| Formula | Symmetry | Case | measured | Method | Computed E_gap [eV] |
|---|---|---|---|---|---|
| Sn4Ta4TeSe3 | I4mm | -2% biaxial strain in the (001) plane | - | rVV10 | 0.00 |
| Pd3Ru2Co | R32, No. 155 | - | - | HSE | 0.00 |
| PtCo | Pmma, No. 51 | at 20 GPa | PtCo (phase not stated) at ambient pressure: band gap = 0 eV (metallic, no gap) | PBEsol+SOC | 0.00 |
| MgTi2Pt9 | P4/mmm | - | - | HISS | 0.00 |
| ordered PbS0.25Se0.75 | R-3m, No. 166 | on the lattice of Ba4SSe3 | - | HSE | 1.38 |
| Ga2Pd5Sr | Immm, No. 71 | +1.2% biaxial strain in the (100) plane | - | HSE | 0.00 |
| tetragonal yttrium dicarbide | I4/mmm, No. 139 | +2% uniaxial strain along [110] | unstrained YC2 (CaC2 type (C11a), body-centred tetragonal, I4/mmm): band gap = 0 eV (a metal, no gap) | LDA | 0.00 |
| BeNaSb | P4/nmm, No. 129 | - | - | PBE0 | 1.70 |